{"formula": "Li2Si2O5", "sg": "Ccc2", "xc": "r2SCAN", "volumetric mass density [g/cm^3]": 2.46, "E_hull (compound itself excluded from the hull) [meV/atom]": -2, "cohesive energy per atom [eV/atom]": 5.80, "lab value": "density 2.454 g/cm³ (orthorhombic)"}
{"formula": "IrY6Se5", "sg": "C2/m", "xc": "r2SCAN+rVV10", "volumetric mass density [g/cm^3]": 6.37, "E_hull (compound itself excluded from the hull) [meV/atom]": -59, "cohesive energy per atom [eV/atom]": 5.83, "density of states at the Fermi energy [per eV per atom]": 0.58}
{"formula": "ZnBa", "sg": "Pm-3m", "xc": "r2SCAN", "volumetric mass density [g/cm^3]": 4.96, "E_hull (compound itself excluded from the hull) [meV/atom]": 31, "cohesive energy per atom [eV/atom]": 1.91, "density of states at the Fermi energy [per eV per atom]": 0.72}
{"formula": "Er5P4S", "sg": "I4/m", "xc": "r2SCAN", "volumetric mass density [g/cm^3]": 7.61, "E_hull (compound itself excluded from the hull) [meV/atom]": -1, "density of states at the Fermi energy [per eV per atom]": 0.17}
{"formula": "Ca2HgTl", "sg": "Amm2", "xc": "r2SCAN", "volumetric mass density [g/cm^3]": 6.99, "E_hull (compound itself excluded from the hull) [meV/atom]": 43, "cohesive energy per atom [eV/atom]": 2.21, "density of states at the Fermi energy [per eV per atom]": 0.47}
{"formula": "AlIrY", "sg": "P-62m", "xc": "r2SCAN", "volumetric mass density [g/cm^3]": 8.94, "E_hull (compound itself excluded from the hull) [meV/atom]": 40, "cohesive energy per atom [eV/atom]": 5.92, "density of states at the Fermi energy [per eV per atom]": 0.65}
{"formula": "ZnMgCaAs2", "sg": "P3m1", "xc": "r2SCAN", "volumetric mass density [g/cm^3]": 4.23, "E_hull (compound itself excluded from the hull) [meV/atom]": -2, "cohesive energy per atom [eV/atom]": 3.18}
{"formula": "In9Ni2K", "sg": "P6/mmm", "xc": "PBEsol", "volumetric mass density [g/cm^3]": 7.01, "E_hull (compound itself excluded from the hull) [meV/atom]": 7, "density of states at the Fermi energy [per eV per atom]": 0.33}